Calculated properties

When the 151Eu Mössbauer spectrum of K2EuO3 [C2/c] is calculated with r2SCAN, the site-averaged isomer shift δIS (rel. to EuF3) is 5.6 mm/s.
We ran r2SCAN on the 151Eu Mössbauer spectrum of Eu3Mg5Si5 [Pnma] and found that its site-averaged isomer shift δIS (rel. to EuF3) is -9.7 mm/s.